Simulation summary

compound  symmetry  case  functional  result
ordered Sr<sub>0.5</sub>Ca<sub>0.5</sub>O  R-3m  -  WC  mean electron mass 0.54 m_e
In<sub>3</sub>N<sub>2</sub>P  P3m1  -  LDA  density of states within about 0.4 eV of the Fermi level 0.076 states/eV per atom
ordered Ge<sub>0.5</sub>Si<sub>0.5</sub>C  P-6m2  1.5 GPa  PET-OMAD-S+D3(BJ) (machine-learned potential)  volume 13.4 Å³/atom
LaBi<sub>4</sub>AgS<sub>8</sub> (lanthanum bismuth silver sulfide)  R3m  -  HSE  computed band gap 2.04 eV
Co2ZnSn  Fm-3m  -  PBEsol+DMFT  largest lasting moment of a d shell in the paramagnet 0.276 μB; largest instantaneous moment of a d shell 1.350 μB; mass enhancement of the quasiparticles 1.640
ordered InP<sub>0.8</sub>As<sub>0.2</sub>  R3m  -  PET-OMat-S (machine-learned potential)  elastic constant C44 26.47 GPa; Poisson's ratio (Hill average) 0.273; Vickers hardness (empirical estimate) 4.501 GPa; longitudinal speed of sound in a polycrystal 4.489 km/s; transverse speed of sound in a polycrystal 2.507 km/s; elastic Debye temperature 276.8 K
ZrSnPtS<sub>6</sub> (zirconium tin platinum sulfide)  Cm  in the ZrSnPtSe<sub>6</sub> lattice  rVV10  lowest optical phonon at the zone centre (negative if imaginary) -34.42 cm⁻¹
Hf<sub>2</sub>SnSSe<sub>5</sub>  P3m1  -  RS-DDH  computed band gap 1.11 eV
BaY<sub>2</sub>O<sub>2</sub> (barium yttrium oxide)  I4/mmm  -  r2SCAN-L  density of states within about 0.2 eV of the Fermi level 0.554 states/eV per atom
hcp Ag  P6<sub>3</sub>/mmc  +6.75% [0001]/[11-20] shear strain  HSE12s  density of states within about 0.2 eV of the Fermi level 0.252 states/eV per atom; mean Fermi velocity 14.73 10⁵ m/s; energy relative to the unstrained cell 4.944 meV/atom; shear stress 1.569 GPa
Zr2NbNi2  Immm  -  GGA-PBEsol  lowest optical phonon at the zone centre (negative if imaginary) 110.9 cm⁻¹
Co<sub>2</sub>NiCdN (cobalt nickel cadmium nitride)  P4/mmm  -  WC  net moment 0.44 μB/atom